Calculated properties

HSE06 gives an Au interstitial defect in m-HfO₂ (net spin 1 μB at charge 0 and 0 μB at charge -1) (remark: one charge is never the lowest (negative U)) an offset ΔQ of the potential energy curve minima for charge states 0 and -1 of 9.68 amu^½ Å and a largest single-atom relaxation between charge states 0 and -1 of 1.02 Å.
HSE06 gives an N vacancy close to the Si₃N₄/GaN interface for the two polar orientations of GaN (5.5 Å into the amorphous Si3N4 from interface 1, the Ga face, (0001), of GaN against Si3N4, at a site bonded to 3 Si) (remark: one site in one model; includes a wider rearrangement of the stack; the defect moves or rebonds away from this site; not converged with the cell's size; this method missed its lab check; includes rebonding) a total mass-weighted displacement, +1/-1 of 19.2 amu^½ Å.
HSE06 predicts that interstitial C near the interface of SiO2 on the polar faces of 4H-SiC (1.0 Å into the amorphous SiO2 from interface 1, the Si face, (0001), of 4H-SiC against SiO2, bonded to 1 H + 1 O + 1 Si at charge +2, bonded to 1 O + 3 Si at charge -2) (remark: one site in one model; the defect moves or rebonds away from this site; this method missed its lab check; includes rebonding) has a total mass-weighted displacement, +2/0 of 7.4 amu^½ Å.
HISS predicts that interstitial Ga in ZnGaInO₄ in P2/m, #10 (with its cations ordered, net spin 0 μB at charge +3 and 1 μB at charge +2, in a metastable form at charge +3) (remark: the same atoms are lower as another defect; one charge is never the lowest (negative U)) has an offset ΔQ of the potential energy curve minima for charge states +3 and +2 of 2.66 amu^½ Å and a largest single-atom relaxation between charge states +3 and +2 of 0.21 Å.
HISS gives Ga substituting for Si in low quartz (SiO₂) (net spin 2 μB at charge +1 and 1 μB at charge 0, in a metastable form at charge 0) an offset ΔQ of the potential energy curve minima for charge states +1 and 0 of 2.43 amu^½ Å and a largest single-atom relaxation between charge states +1 and 0 of 0.19 Å.
HSE06 predicts that interstitial H near the interface of amorphous Al2O3 on amorphous InGaZnO4 (1.7 Å into the amorphous InGaZnO4 from interface 1, bonded to 1 O at charge +1, bonded to 1 Ga + 1 In at charge -1) (remark: one site in one model; one charge is only metastable; its depth differs with its charge; this method missed its lab check; includes rebonding) has a total mass-weighted displacement, +1/-1 of 12.9 amu^½ Å.
r²SCAN gives P substituting for O in alpha-Al₂O₃ in R3̄c, #167 (net spin 0 μB at charge +1 and 1 μB at charge 0) an offset ΔQ of the potential energy curve minima for charge states +1 and 0 of 3.70 amu^½ Å and a largest single-atom relaxation between charge states +1 and 0 of 0.58 Å.
HSE06 gives K substituting for Ga in wurtzite GaN (net spin 2 μB at charge 0 and 1 μB at charge -1) (remark: the spin is unsure) an offset ΔQ of the potential energy curve minima for charge states 0 and -1 of 2.12 amu^½ Å and a largest single-atom relaxation between charge states 0 and -1 of 0.17 Å.
HSE06 predicts that interstitial-type H defect near the boundary of non-crystalline HfO₂ on non-crystalline In₃GaZn₂O₈ (3.6 Å into the amorphous In3GaZn2O8 from interface 2, bonded to 1 O at charge +1, bonded to 1 Ga + 1 In at charge -1) (remark: one site in one model; one charge is only metastable; its depth differs with its charge; this method missed its lab check; includes rebonding) has a total mass-weighted displacement, +1/-1 of 10.9 amu^½ Å.
DD-r2SCAN predicts that interstitial H in hexagonal La2O3 in P-3m1 (net spin 1 μB at charge 0 and 0 μB at charge -1, in a metastable form at charge 0) (remark: one charge is never the lowest (negative U)) has an offset ΔQ of the potential energy curve minima for charge states 0 and -1 of 3.36 amu^½ Å and a largest single-atom relaxation between charge states 0 and -1 of 0.10 Å.
DD-r2SCAN predicts that a substitutional Cu atom in diamond cubic Si in Fd3̄m, #227 (net spin 0 μB at charge -1 and 1 μB at charge -2) (remark: the spin is unsure) has an offset ΔQ of the potential energy curve minima for charge states -1 and -2 of 1.32 amu^½ Å and a largest single-atom relaxation between charge states -1 and -2 of 0.08 Å.
HSE06 gives interstitial Rh in 4H-SiC in P63mc (net spin 2 μB at charge +1 and 1 μB at charge 0, in a metastable form at charge +1) an offset ΔQ of the potential energy curve minima for charge states +1 and 0 of 3.88 amu^½ Å and a largest single-atom relaxation between charge states +1 and 0 of 0.54 Å.